{"compound": "monoclinic O9 Se2 Ta2", "space_group": "C2/m", "method": "r²SCAN, of the electrons alone, at long wavelengths", "birefringence": 0.036, "refractive index": 1.972}
{"compound": "monoclinic SrNb2O6", "method": "r²SCANh, of the electrons alone, at long wavelengths", "birefringence": 0.149, "refractive index": 2.111}
{"compound": "cubic In2Ge2O7", "method": "HSE06, of the electrons alone, at long wavelengths", "birefringence": 0.000, "refractive index": 2.015}
{"compound": "Bi2SnTe4", "space_group": "R-3m", "method": "r²SCAN, of the electrons alone, at long wavelengths", "birefringence": 0.888, "refractive index": 5.531}
{"compound": "monoclinic N1 O3 Ta1 Ti1", "space_group": "P21", "method": "r²SCANh, of the electrons alone, at long wavelengths", "birefringence": 0.124, "refractive index": 2.639}
{"compound": "Ag2Hg3Ga2S2Cl6", "space_group": "P-1", "method": "HSEsol, of the electrons alone, at long wavelengths", "birefringence": 0.546, "refractive index": 2.053}
{"compound": "orthorhombic Al1 Cs1 O2", "space_group": "Cmce", "method": "r²SCAN0, of the electrons alone, at long wavelengths", "birefringence": 0.022, "refractive index": 1.626}
{"compound": "monoclinic Cu2 O8 Ti3", "space_group": "C2/m", "method": "HSE06, on the structure from r²SCAN+U, of the electrons alone, at long wavelengths", "birefringence": 0.273, "refractive index": 2.239}